First-principles data

Cs2NaLiTe2 [P-4m2] / WC / mean atomic volume 36.9 Å³ per atom
SrZnCl4 [I4_1/a] / r2SCAN+D3(BJ)-ATM / mean atomic volume 25.0 Å³ per atom